First-principles data

Q: What does r²SCAN+rVV10 give for CrNbSe4S (P2_1/m, no. 11)?
A: The mass density is 5.57 g/cm3, the ΔE vs. competing phases is -12 meV per atom, the cohesive energy E_c is 4.31 eV/atom and the total density of states (TDOS) at E_F is 0.26 per eV per atom.

Q: What does r²SCAN+rVV10 give for RhGeTe (Pbca, no. 61)?
A: The mass density is 8.55 g/cm3, the ΔE vs. competing phases is -60 meV per atom and the cohesive energy E_c is 4.66 eV/atom.